Computed values

* Sn5SeTe4 [I4/mmm]: DFT-r2SCAN atomic volume 31 Å^3/atom
* lead metagermanate (PbGeO3) [Pm-3m], -2% uniaxial deformation along [001]: DFT-HSE06 calculated direct band gap 3.043 eV
* Nb8C5N [Cmmm], ε_biax = -1% in the (010) plane: PET-OMat-S (machine-learned potential) atomic volume 13 Å^3/atom
* Sn2Si3Ge5 [I-4m2], -0.8% uniaxial deformation along [110]: GFN1-xTB (tight binding) atomic volume 25 Å^3/atom
* GaTaC2 [R3m], on the lattice of GaVC2: DFT-PBE softest optical mode frequency at q = 0 (negative if unstable) 110.5 cm-1
* Cs4SrNi3F12 [R-3m]: DFT-r2SCAN net magnetic moment μ 0.3 Bohr magnetons per atom
* Fe2GaN [P2_1], ε_biax = +1% in the (010) plane: DFT-PBEsol maximum distance from Ga to its first-shell neighbors 2.194 angstrom, out-of-plane strain normal to (010) -0.881 %
* GeSSe [P3m1], in the unit cell of SnSSe: PBE+D3(BJ) GH 8.13 GPa, VRH Young's modulus 19.64 GPa, elastic stiffness constant C11 61.68 GPa, elastic stiffness constant C12 21.03 GPa, elastic stiffness constant C13 5.54 GPa, elastic stiffness constant C33 1.78 GPa